First-principles data

Crystal, System, Method, Mean length of its Al-O bonds to the surface (before the kick) [Å], net atomic charge from Bader analysis of the Al atom about to be kicked [e], Mean Bader charge on the bonded O neighbors before the kick [e]
bare α-Al2O3(0001), "recoil ejection of Al from the surface, Al atom 1.01 Å below the topmost atom, with 6 Al-O bonds to the surface, recoil along the outward surface normal, 1.37 nm² cell, 0 K", DFT (r2SCAN), 1.88, 2.50, -1.66